First-principles data

ZrSnSe₄, sheet / PBE+SOC / work function: 6.02 eV
VMoTe₄, sheet, lattice parameters set to WMoTe₄ values / r²SCAN (remark: doubtful) / work function: 5.02 eV
TaWTe₄, sheet, in-plane strain: -2%, biaxial / GGA-PBEsol / work function: 4.83 eV
ordered W₀.₅Mo₀.₅Te₂, sheet / HSE (remark: doubtful: this k-mesh is coarse for a metal) / work function: 4.59 eV
SnZrSe₂Te₂, sheet / GGA-PBEsol / work function: 5.62 eV
TiSnS₂Se₂, sheet / GGA-PBEsol / work function: 5.93 eV
Mo₂ReS₃Se₃, sheet, in-plane strain: +0.75%, biaxial / r2SCAN+rVV10 (remark: doubtful) / work function: 4.32 eV
Ga2Se2Te, sheet / HSE (remark: doubtful: this k-mesh is coarse for a metal) / work function: 5.37 eV
HfNbSeSTe₂, sheet, +2.4% in-plane uniaxial strain perpendicular to the shortest lattice vector / DFT-LDA / work function: 5.02 eV
chromium diselenide, sheet, +1% in-plane uniaxial strain perpendicular to the shortest lattice vector / GGA-PBE / work function: 5.54 eV
vanadium disulfide, sheet, in-plane strain: -1.2%, biaxial / r²SCAN / work function: 5.48 eV
tantalum disulfide, sheet, lattice parameters set to TaSe₂ values / PW91 / work function: 6.10 eV
GeSb₂S₄, sheet / GGA-PBEsol (remark: doubtful) / work function: 5.00 eV
CuSnO₂, sheet / GGA-PBEsol (remark: doubtful) / work function: 4.91 eV
RuFeBr₆, sheet, in-plane strain: -0.8%, biaxial / HSE (remark: doubtful: this k-mesh is coarse for a metal) / work function: 5.98 eV
MoTaS₂Te₂, sheet / r2SCAN+rVV10 (remark: doubtful) / work function: 4.93 eV
HfNbSe₄, sheet / PBEsol+SOC / work function: 5.01 eV
SnSeTe, sheet / GGA-PBEsol / work function: 5.12 eV
CaSnSe₂Te, sheet / WC (remark: doubtful) / work function: 5.20 eV
TiSnSe₄, sheet, in-plane strain: +0.8%, biaxial / GGA-PBE / work function: 5.86 eV
CoC₂N₂S₂, sheet, in-plane strain: +1%, biaxial / GGA-PBE / work function: 4.50 eV
HfPbTe₂Se₂, sheet, lattice parameters set to HfSnTe₂Se₂ values / revPBE (remark: doubtful) / work function: 5.30 eV
NbWSe₄, sheet / GGA-PBEsol / work function: 5.40 eV
MoTiSe4, sheet / r²SCAN / work function: 5.14 eV